[ωB97M-V//r2SCAN+rVV10] SiOCH, modeled as methylated amorphous SiO₂ with 2.8 Si-CH₃ and 1.4 OH per nm², tricarbonyl(trimethylenemethane)ruthenium adsorbed on a full inhibitor layer of (dimethylamino)dimethyl(octyl)silane (bound by SiMe2(nOct)(NMe2) + H* → SiC10H23* + C2H7N; 0.7 per nm²), 1.45 nm² surface unit cell (remark: not checked against measurements; one patch of a glass that a learned potential made; the slab may have a lower form): energy of molecular adsorption, with negative values meaning bound = -0.59 eV
[r2SCAN+rVV10] bare Ru(0001), HfI4 adsorbed on a full inhibitor layer of aniline (bound by aniline → C6H6N* + ½ H2; 1.9 per nm²), less one molecule per cell,, 1.57 nm² cell (remark: not checked against measurements): energy of molecular adsorption, with negative values meaning bound = -5.26 eV
[ωB97M-V//r2SCAN+rVV10] Si₃N₄ (amorphous, 4.3 F and 4.3 NH per nm² of surface), (dimethylamino)trimethylsilane adsorbed, 1.16 nm² surface unit cell (remark: not checked against measurements; one patch of a glass that a learned potential made; the slab has a lower form): energy of molecular adsorption, with negative values meaning bound = -0.82 eV
[rev-vdW-DF2//r2SCAN+rVV10] bare tungsten(110), MoCl5 adsorbed on a full inhibitor layer of methanesulfonic acid (bound by MeSO3H → CH3SO3* + ½ H2; 6.1 per nm²), less one molecule per cell,, 1.48 nm² surface unit cell (remark: not checked against measurements): energy of molecular adsorption, with negative values meaning bound = -1.87 eV